Computed values

crystal	symmetry	theory	result
Zr5Si2Te	No. 140	r2SCAN	plasma frequency 2.61 eV; Fermi velocity vF (rms) 2.77 ×10⁵ m/s; product of resistivity and mean free path 21.9 ×10⁻¹⁶ Ω m²; min. plasma freq. 2.60 eV; plasma frequency along the direction where it is highest 2.62 eV; best-axis ρλ 20.6 ×10⁻¹⁶ Ω m²
Sc2CrHfS6	No. 146	r2SCAN	atomisation energy per atom including spin-orbit effects 5.27 eV atom⁻¹
TbHoSi2O7	No. 5	r²SCAN shifted to the HSE06 gap	n(589 nm) at 3° from c 1.70; refractive index nb at 589 nm 1.74; RI at 589 nm (almost normal to the bc plane) 1.75
HfRhAu2	No. 63	r2SCAN	Hf 5d partial density of states at the Fermi level per eV per Hf atom 0.68; Rh 4d partial density of states at the Fermi level per eV per Rh atom 0.29; Au 5d partial density of states at the Fermi level per eV per Au atom 0.091
FeTa2S5	Cmcm	r²SCAN+rVV10	shortest Fe–S distance 2.21 Å; shortest Ta–S distance 2.44 Å
CaTi2Ga4	No. 139	r2SCAN	B0 88 GPa
CuC3H6S3I	P-1	r²SCAN+rVV10	electron effective mass for density of states calculations 6.3 m0; effective density of states for electrons at T = 300 K 4e+20 cm⁻³; energy of the next conduction band above the lowest one 0.01 eV; hole eff. mass 2.8 m0; m*_DOS,h 4.1 m0; hole effective density of states (Nv) at 300 K 2.1e+20 cm⁻³
Li2GeF6	P42/mnm	r2SCAN	mn* parallel to the (001) plane 0.88 m0; me* along c 0.82 m0
TiFeRhGe	No. 216	r2SCAN	4s-projected electron count per Ge site in the occupied bands 1.4; centre of gravity of the occupied Ge 4s states with respect to the Fermi energy -10.13 eV; 4p-projected electron count per Ge site in the occupied bands 3.2; centre of gravity of the occupied Ge 4p states with respect to the Fermi energy -4.41 eV
Pd14GaGe	No. 38	r2SCAN	formation enthalpy -0.2 eV atom⁻¹
C2O2N2Br2	No. 19	r²SCAN+rVV10	average Bader charge of C 0.58 e; average Bader charge of O -0.41 e; average Bader charge of N -0.28 e; average Bader charge of Br 0.12 e
K2BaInAs2	No. 26	r²SCAN+rVV10	ρλ figure of merit along the worst transport axis 869 ×10⁻¹⁶ Ω m²
Rb2TlAlF6	Fm-3m	r²SCAN+SOC	bandgap (r2SCAN, SOC included) 5.41 eV
Ca3Pd3Tl2Pb	Amm2	r2SCAN	400–700 nm absorption cross section per volume of a sphere in water in the small-particle limit 25 μm²/μm³; 700–1350 nm absorption cross section per volume of a sphere in water in the small-particle limit 5.0 μm²/μm³
Sr3Pt3Zn8	No. 71	r2SCAN	optical dielectric constant (real part, 633 nm) -7.1; ε″(633 nm) 14
NiAsF	P21	r2SCAN	rate of change of the band gap with pressure -11.9 meV/GPa; calculated ∂Eg/∂(ln V) 1.15 eV; calculated direct-gap volume deformation potential aV 1.58 eV; slope of ln(magnetic moment) vs. ln(volume) 0.97; bulk modulus B 96.3 GPa